formula; functional; remark; result; expt.
PtSb (10-11)/AlB2-type YSi2 (10-10) stack, fit 3; r2SCAN+rVV10; -; "separation work 2.46 J/m2; shortest interatomic distance across the interface 2.32 Å; contact potential difference Φ(film) − Φ(substrate) 0.248 eV"; -
LaInO3 (100) (orthorhombic perovskite structure)/In (101) interface; r2SCAN+rVV10; this method failed a lab check: a work of adhesion's change between two substrates; "ideal work of separation (W_sep) 1.00 J/m2; Wad (capped at 2γ_metal) 0.998 J/m2; equilibrium contact angle 21.3 degrees"; -
W2C (010)/Ti2AlC (0001) stack; r2SCAN+rVV10; -; "separation work 5.06 J/m2; shortest interatomic distance across the interface 2.15 Å"; -
In (110)/PaN (110) stack; r2SCAN+rVV10; -; "separation work 1.68 J/m2; shortest interatomic distance across the interface 2.43 Å; contact potential difference Φ(film) − Φ(substrate) 1.38 eV"; -
Si3Ge (110) [diamond structure (100)]/WSe2 (0001) stack, fit 2; r2SCAN+rVV10; -; "separation work 0.336 J/m2; shortest interatomic distance across the interface 2.65 Å; dipole-induced potential shift at the interface 0.614 eV"; -
Ti2InN (0001)/AgInSe2 (103) stack; r2SCAN+rVV10; this method failed a lab check: work of separation; separation work 3.04 J/m2; -
VB2 (10-11)/YTaO4 (010) stack; r2SCAN+rVV10; this method failed a lab check: work of separation; separation work 0.784 J/m2; -
LiF (100)/Si (100) stack, fit 3; r2SCAN+rVV10; -; "separation work 0.315 J/m2; shortest interatomic distance across the interface 1.73 Å; dipole-induced potential shift at the interface -1.71 eV"; -
K(110) on Ta2C(0001) (anti-CdI2 structure); r2SCAN+rVV10; -; "ideal work of separation (W_sep) 1.20 J/m2; Wad (capped at 2γ_metal) 0.265 J/m2; equilibrium contact angle 0 degrees; metal–substrate distance 3.21 Å"; -
VFeSb (110)/GaAs (110) stack; r2SCAN+rVV10; -; "separation work 2.46 J/m2; shortest interatomic distance across the interface 2.31 Å; dipole-induced potential shift at the interface 0.130 eV"; -
Fm-3m TiN(100) on I4/mmm MoSi2(101), fit 4; r2SCAN+rVV10; -; "separation work 1.71 J/m2; shortest interatomic distance across the interface 1.95 Å; contact potential difference Φ(film) − Φ(substrate) -2.29 eV"; -
ZrSi2 (010)/Nb5Si3 (110) stack, fit 2; r2SCAN+rVV10; -; "separation work 4.13 J/m2; shortest interatomic distance across the interface 2.45 Å; contact potential difference Φ(film) − Φ(substrate) 1.38 eV"; -
Pna21 BiInO3(110) on C2/c NdB3O6(10-1); r2SCAN+rVV10; -; "separation work 0.836 J/m2; shortest interatomic distance across the interface 2.38 Å; dipole-induced potential shift at the interface -0.804 eV"; -
CaTe (100)/ScPtSb (100) stack; r2SCAN+rVV10; -; "separation work 1.40 J/m2; shortest interatomic distance across the interface 2.89 Å; dipole-induced potential shift at the interface -1.11 eV"; -
WTe2 (001)/HgCdTe2 (100) [zincblende (110)] stack; r2SCAN+rVV10; this method failed a lab check: work of separation; separation work 0.253 J/m2; -
Dy2O3 (110)/InGaAs2 (112) [zincblende (110)] stack; r2SCAN+rVV10; -; "separation work 0.730 J/m2; shortest interatomic distance across the interface 1.93 Å; dipole-induced potential shift at the interface -1.80 eV"; -
TaO2 (110)/LaRu2 (111) stack; r2SCAN+rVV10; -; "separation work 2.20 J/m2; shortest interatomic distance across the interface 2.15 Å; contact potential difference Φ(film) − Φ(substrate) 0.832 eV"; -
hexagonal NbN (10-10)/InPS4 (100) stack; r2SCAN+rVV10; this method failed a lab check: work of separation; separation work 0.229 J/m2; -
In (101)/ZnSe (110) stack; r2SCAN+rVV10; this method failed a lab check: work of separation; separation work 0.444 J/m2; -
TlErS2 (0001)/BaSnO3 (100) stack; r2SCAN+rVV10; -; "separation work 0.346 J/m2; shortest interatomic distance across the interface 2.91 Å; dipole-induced potential shift at the interface -0.00111 eV"; -
Au(111) on MgO(110) (rock salt structure); r2SCAN+rVV10; this method failed a lab check: a work of adhesion's change between two substrates; "ideal work of separation (W_sep) 1.28 J/m2; Wad (capped at 2γ_metal) 1.28 J/m2; equilibrium contact angle 87.2 degrees"; Au on MgO: work of adhesion = 0.67 J/m² ((100) face, solid metal particles, ultrahigh vacuum, HRTEM particle shape)
I41/amd ScVO4(110) on P42/mnm TiO2(100), fit 2; r2SCAN+rVV10; -; "separation work 1.65 J/m2; shortest interatomic distance across the interface 1.79 Å; dipole-induced potential shift at the interface -0.137 eV"; -
SrSn (010)/Cu (100) stack, fit 4; r2SCAN+rVV10; -; "separation work 1.43 J/m2; shortest interatomic distance across the interface 2.74 Å; contact potential difference Φ(film) − Φ(substrate) -2.42 eV"; -
KErTe2 (0001)/RbTmO2 (0001) stack, fit 4; r2SCAN+rVV10; -; "separation work 1.05 J/m2; shortest interatomic distance across the interface 2.52 Å; dipole-induced potential shift at the interface 1.13 eV"; -